orthorhombic CsAuSe (Cmcm), neutral Cu_i, 24-atom host supercell | DFT-PBE | computed maximum bandgap in the neighbourhood of the Fermi energy: 1.536 eV | computed HOMO-LUMO gap: 0.000 eV
monoclinic GeSi3O8 (C2) | PBE0@PBE | computed maximum bandgap in the neighbourhood of the Fermi energy: 7.515 eV | computed HOMO-LUMO gap: 7.515 eV
Al3As2Sb (Imm2), Ge substituting for Sb, 1 in 5 | PBE+D3(BJ) | computed maximum bandgap in the neighbourhood of the Fermi energy: 0.860 eV | computed HOMO-LUMO gap: 0.000 eV
triclinic Ge3Si (P-1), neutral Si_Ge (site 1 of 3), 32-atom host supercell | GFN1-xTB (tight binding) | computed maximum bandgap in the neighbourhood of the Fermi energy: 0.206 eV | computed HOMO-LUMO gap: 0.206 eV